Simulation summary

* Ti$_2$LaKO$_6$ (P4/mmm), neutral oxygen monovacancy (VO) (site 3 of 3), 40-atom cell, from the pure elements: vdW-DF (remark: doubtful: it includes the strain energy of another functional's geometry) formation energy E$_f$ 6.42 eV